{"formula": "YRh₃", "sg": "R3̄m, #166", "xc": "DFT (r2SCAN)", "bare plasma frequency ω_pl [eV]": 3.91, "root mean square (RMS) electron velocity on the Fermi surface [×10⁵ m/s]": 3.32, "ρλ [×10⁻¹⁶ Ω m²]": 11.6, "minimum plasma energy ħω_p [eV]": 3.33, "maximum plasma frequency [eV]": 4.16, "electrical resistivity times electron mean free path (ρ·λ) for transport along the best axis [×10⁻¹⁶ Ω m²]": 10.8}
{"formula": "MoPt₆In", "sg": "P4/mmm, #123", "xc": "DFT (r2SCAN)", "net magnetization [μB/atom]": 0.1}